[r²SCAN molecular dynamics] (100) silicon substrate, originally bare with buckled dimers in a p(2×2) pattern, that has taken up 3.4 × 10¹⁴ HBr/cm², recoil ejection of SiBr from the surface, 19.03 eV of recoil energy imparted along the outward normal to the entire SiBr moiety, attached via 3 Si–Si bonds with its Si lying 2.07 Å beneath the topmost atom, 1.18 nm² simulation cell, 0 K, single run: outward normal displacement Δz of SiBr at 9.03 fs = 0.52 Å, outward normal displacement Δz of SiBr at 18.41 fs = 1.04 Å, outward normal displacement Δz of SiBr at 28.05 fs = 1.53 Å, outward normal displacement Δz of SiBr at 38.02 fs = 2.02 Å, outward normal displacement Δz of SiBr at 50.14 fs = 2.57 Å, outward normal displacement Δz of SiBr at 61 fs = 3.05 Å